Within r2SCAN meta-GGA, Bi2Se2Te (010) [Immm] (8.7 Å thick film) is found to have a surface energy of 0.2 J/m2.
Within DFT (PBEsol), FeCoNi3 (11-20) [R3m] (8.6 Å thick film) is found to have a surface energy of 2.7 J/m2.
Within HISS+SOC, ordered PbS0.6Se0.2Te0.2 (100) [Imm2] (6.4 Å thick film) (remark: doubtful: it includes the strain energy of another functional's geometry) is found to have a surface energy of 0.5 J/m2.
Within PET-OMAD-S (machine-learned potential), LaGa2Si2 (11-20) [P-3m1] (12.8 Å thick film) is found to have a surface energy of 0.9 J/m2.
Within PET-OMAD-S (machine-learned potential), Mg4IrPtIn2 (11-20) [P-6m2] (11.5 Å thick film) is found to have a surface energy of 1.1 J/m2.
Mg3Rh2Cu (101) [P4/mmm] (11.9 Å thick film) was studied in DFT (PBEsol), where its surface energy equals 1.8 J/m2.
Within r2SCAN+SOC, the (101) surface of Ta3WMo2 [P4/mmm] (9.1 Å film) (remark: doubtful: it includes the strain energy of another functional's geometry) is found to have a surface energy of 3.4 J/m2.
The (11-20) surface of BeZn2Se2Te [P3m1] (9.9 Å film) was studied in DFT-LDA (remark: doubtful: it includes the strain energy of another functional's geometry), where its surface energy equals 0.5 J/m2.